Simulation summary

When the reaction Ru(Me-amd)(CO)* → Ru(Me-amd)* + CO* on Ru(0001) (Me-amd: N,N'-dimethylacetamidinate) is calculated with optB88-vdW//rev-vdW-DF2 (remark: the same calculation in rev-vdW-DF2 missed its lab check; close to its periodic image, so may depend on the cell's size), the activation barrier from the adsorbed reactant is 0.33 eV.
When the O-transfer step from adsorbed CF₃C(O)O to the Ir(111) surface, CF₃C(O)O* → CF₃CO* + O* is calculated with r²SCAN+rVV10//rev-vdW-DF2 (remark: the same calculation in rev-vdW-DF2 missed its lab check), the activation barrier from the adsorbed reactant is 1.29 eV.
When the reaction CH3CH2CH2C* → CH3CH2CHC* + H* on Al-terminated γ-TiAl(110) is calculated with RPBE//rev-vdW-DF2, the activation barrier from the adsorbed reactant is 1.10 eV.
When the reaction Ta(CH3)* → Ta* + CH3* on N-terminated ε-TaN(10-11) is calculated with rev-vdW-DF2 (remark: this method missed its lab check), the activation barrier from the adsorbed reactant is 0.98 eV.